| Formula | Case | Functional | Remark | Solute binding energy at the most stable site relative to a substitutional site in bulk CuAl2, negative if bound [eV] |
|---|---|---|---|---|
| tantalum substituted for aluminum at the (101)[010] symmetrical tilt grain boundary in theta-CuAl2 | one solute atom per 0.92 nm² | RPBE | not checked against measurements; a lower structure of the clean boundary exists | -0.13 |